First-principles data

Q: What does r2SCAN+rVV10 give for AsH3/α-cristobalite SiO2(101) with 4.9 F nm⁻² (adsorbed as the whole molecule, 0.61 per square nanometre)?
A: The closest-contact distance between adsorbate As and surface Si atoms not bonded to each other is 3.94 Å and the largest change in As-H bond length on adsorption is -0.002 Å.